DFT results

With r2SCAN meta-GGA, we obtain for BaBeTe2 in C2/c, No. 15 a formation energy of -1.17 eV/atom. Calculations on Li2MnOF3 in C2/m, No. 12 with r²SCAN+U (remark: the magnetic order is undecided) yield a largest atomic moment of 3.33 μB, a magnetisation of 0.65 T and a lead of parallel spins over the best other order of 0.0 meV per magnetic atom. Calculations on SbAs2 in P-3m1 with r2SCAN meta-GGA yield a volume of 25.6 Å³/atom. With DFT (PBE), we obtain for La4Pt5Bi in Pmmm, No. 47 (NM calculation) a formation energy of -1.04 eV/atom. Calculations on Fe5O8 in R-3m (transition: Curie) with r²SCAN linear response, Monte Carlo yield a Curie temperature by linear response of 1112 K. With r2SCAN meta-GGA, we obtain for KTiS2 in P63/mmc a volume of 20.9 Å³/atom. Calculations on K3MnS4 in P-6 with r²SCAN+rVV10 yield a volume of 28.6 Å³/atom. With r²SCAN+rVV10, we obtain for IrSeI in C2/m, No. 12 a density of 8.58 g/cm³ and a cohesive energy of 4.15 eV/atom.